Computed values

r2SCAN+rVV10 run on organosilicate glass (SiCOH) with one methyl group to each Si (modelled as Si22C22O33H66), reaction Si-O + H2S → Si-SH + H-O of one molecule with one Si-O bond, at one 1.61 Å bond picked as typical, with the attacked Si bonded to 3 O and 1 C, and the leaving O to 2 Si at an angle of 149° to the bond, with the molecule beside it, before it reacts (remark: the glass is a bond-switching model) finished: distance from the attacked Si to the leaving O = 1.61 Å, distance from the attacked Si to the molecule's S = 4.69 Å, distance from the molecule's S to the transferred H = 1.34 Å, distance from the leaving O to the transferred H = 4.62 Å
B3LYP-D4/C-PCM run on first transition state in the aqueous cleavage of the B-O bond of B(OH)2-OSi(OH)3 (a cluster model of borosilicate glass) by F⁻, 6 further explicit waters, etchant at 1 mol/L, associative path; at this point: B-F forms finished: B-O distance (bond to the leaving group) = 1.384 Å, magnitude of the imaginary frequency = 223 cm-1, B-F distance (forming bond) = 2.065 Å, angle between the forming bond and the bond to the leaving group = 97 degrees
optB88-vdW on rev-vdW-DF2 geometries run on bare rutile TiO2(110), ordered monolayer of the sulfonic acid C4H10O3S (R-SO3H → RSO3* + H*, R = butyl, H* on a surface anion), 5.23 molecules per nm², 2 per cell (remark: not checked against measurements; sensitive to the slab's thickness; not every molecule is bonded to the surface; protons moved, so the layer isn't quite the equation's product) finished: reaction energy per molecule (from the uncoated surface and the gas, negative if favourable) = -2.00 eV
r2SCAN+rVV10 run on amorphous CaMgSi2O6, reaction Mg-O + NH3 → Mg-NH2 + H-O of one molecule with one Mg-O bond, at one 2.1 Å bond picked for a low transition state, with the attacked Mg bonded to 5 O, and the leaving O to 1 Si, 2 Mg and 1 Ca at angles of 94°, 96° and 163° to the bond (remark: a learned potential made the glass) finished: calculated gap of the cell at Γ (before the molecule comes) = 4.42 eV, calculated gap of the cell at Γ (with the molecule beside it, before it reacts) = 4.36 eV, calculated gap of the cell at Γ (at the transition state) = 3.69 eV, calculated gap of the cell at Γ (in the product) = 3.78 eV
HSE06-D3(BJ)//r2SCAN+rVV10 run on β-Si3N4(0001) with 6.0 NH2 and 6.0 NH per nm², etch step (*N)ZrF3 + HCl(g) → *NH + ZrClF3(g) (HCl breaking the last Zr-N back bond; once the site has reacted with 2 HF; Zr in place of the reacting Si atom; the site also has a dative bond to *NH2), 1.50 nm² cell (remark: not checked against measurements; a lower adsorbed state, with the proton already passed, may exist) finished: adsorption energy before reaction (negative if bound) = -0.37 eV
HSE06 ΔSCF on r2SCAN geometries run on HfZrO4 [Pc, #7], lanthanum–yttrium defect pair (La_Zr–Y_Hf), polar orthorhombic phase, Hf and Zr in alternate (001) planes, charge 0, atom: Y with 7 O at 2.20 to 2.34 Å, part of the defect (remark: such values missed their lab check, which had only other elements) finished: core-level Y 3d binding-energy shift (relative to Y on Hf's site at charge -1) = 0.21 eV
PBEsol run on Si diffusion along the Rh(111)/O-terminated α-quartz SiO2(0001) coincidence interface, commensurate 13:4 interface supercell, rotated 13.9°, SiO2 strained -1.5%/-1.5% (remark: the same calculation in r2SCAN missed its lab check; an idealized interface; metastable, as the host can rebuild around the defect) finished: energy of the Si interstitial or interstitialcy above the most stable state of Si there = 1.60 eV
HISS run on C interstitial near the nitrided SiO2–4H-SiC(11-20) interface, d = 0.9 Å from interface 2 into the a-SiO2, bonded to 1 N (charge +2), bonded to 1 H, 1 O and 2 Si (charge -2) (remark: one site in one model; the same calculation in HSE06 missed its lab check) finished: transition level above valence band of 4H-SiC (+2/+1) = 0.39 eV, transition level above valence band of 4H-SiC (+1/0) = 0.30 eV
DD-PBE0 on HSE06 geometries run on zinc-blende SiGe [F-43m], Co on Si's site, an ordered alloy, charge 0, spin 1/2, about C3v symmetry (remark: may be spin-contaminated) finished: net spin on all the Co atoms = 1.43 electrons, net spin on all the Ge atoms = -0.30 electrons, net spin on all the Si atoms = -0.13 electrons
DD-RSH-CAM run on cubic MgZn7Se8 [F-43m, #216], tin dopant on a selenium site, ordered-alloy host, Wyckoff position 16e, coordinated by 4 Zn atoms (mean bond length 2.47 Å) finished: emission width at 300 K (hole capture at charge 0) = 0.34 eV
HSE06 run on Ge, boron–sulfur defect pair (B_Ge–S_Ge), at the measured lattice, charge 0, spin 1/2, about Cs symmetry, nucleus: Ge with 4 Ge at 2.44 to 2.45 Å, 3.94 Å from the atom with the most spin, mean of 2 alike (remark: the isotropic part lacks core polarization) finished: isotropic ⁷³Ge hyperfine coupling a = -16.4 MHz, axial ⁷³Ge hyperfine coupling b (A∥ = a + 2b) = -1.29 MHz
ωB97M(2)//PBE0-D3(BJ) run on gas-phase reaction CH2CCHNCH2 → CH2CCH + CH2N (remark: not checked against measurements) finished: reaction enthalpy at 298 K = 271.3 kJ/mol
r2SCAN+rVV10//rev-vdW-DF2 run on elementary step SiHBr3* → SiHBr2* + Br* on the Si-terminated ZrSi2(021) surface, axes c < a < b (remark: the same calculation in rev-vdW-DF2 missed its lab check; the saddle is mainly another motion than the bond's breaking) finished: activation barrier from the adsorbed reactant = 0.19 eV, energy of the transition state relative to the gas-phase reactant = -0.30 eV
optB88-vdW//rev-vdW-DF2 run on the reaction Hf(NH3)Cp2* → Hf(NH3)(Cp)* + (Cp)* on Hf/N-terminated HfN(100) (remark: the same calculation in rev-vdW-DF2 missed its lab check; the barrier may be far too high, as the path may not begin at the reactant's lowest pose) finished: activation barrier from the adsorbed reactant = 0.56 eV
rev-vdW-DF2 run on clean Rh(111), band of the bend of CH bonded to two C and Rh (mixed with the C-C stretch of CH bonded to two C and Rh; the 4th highest in wavenumber of 6 such; 2 modes per cell) at the reacting site before the step C5H5* + H* → CpH (earlier: CpH dissociates at a bond to H), A_cell = 1.0 nm² (remark: not checked against measurements) finished: infrared intensity (per cell, field normal to the surface) = 0.1 km/mol
G0W0@ωB97X-D3(BJ)//ωB97X-D3(BJ) run on gaseous HSO2, name: hydridodioxosulfur (remark: not checked against measurements) finished: binding energy of occupied level 1 (counted from the highest, with levels of like energy grouped) = 10.7 eV, binding energy of occupied level 2 (counted from the highest, with levels of like energy grouped) = 12.5 eV, binding energy of occupied level 3 (counted from the highest, with levels of like energy grouped) = 13.1 eV, binding energy of occupied level 4 (counted from the highest, with levels of like energy grouped) = 13.5 eV, binding energy of occupied level 5 (counted from the highest, with levels of like energy grouped) = 13.8 eV, binding energy of occupied level 6 (counted from the highest, with levels of like energy grouped) = 16.0 eV